{"formula": "Ca2SnO4 (calcium orthostannate)", "sg": "Pnma", "xc": "evGW0@PBEsol", "theoretical band gap [eV]": 4.60, "observed": "Ca2SnO4 (Pbam): band gap = 5.05 eV"}
{"formula": "Mg3Zn2S5", "sg": "R-3m", "xc": "GW (G0W0@r2SCAN)", "theoretical band gap [eV]": 2.84}